DFT results

HSE predicts that Fe on Si's site in beta-Si3N4 in P63/m (charge -1, spin 5/2, about Cs symmetry, nucleus: N with 2 Si at 1.69 Å and 1 Fe at 1.90 Å, 1.9 Å from the atom with the most spin) has an isotropic ¹⁴N hfcc of 5.90 MHz, a ¹⁴N dipolar HFCC A_dip (A∥ = A_iso + 2A_dip) of -0.85 MHz, an e²Qq/h (¹⁴N) of -1.42 MHz, a quadrupolar asymmetry parameter ηQ of 0.77, a spin-up minus spin-down electron count in the atom's Voronoi cell of 0.170 electrons and an integrated s spin density inside the atomic PAW sphere of 0.011 electrons.